Task: estimate the r²SCAN+rVV10 result for a free-standing (-111) film of 6 cation layers cut from monoclinic (P21/c) HfO2 (bare, doped with 2 Dy for Hf and 1 O vacancy per 44 Å² cell, dopants in the middle layers) (remark: not checked against measurements).
Answer: mean effective coordination number of Dy 6.4, mean bond length of Dy 2.260 Å, mean Bader charge of Dy 2.10 e, shortest distance from Dy to Dy 3.54 Å, shortest distance from Dy to O vacancy 1.95 Å and mean change in the bond vectors far from the dopants 0.06 Å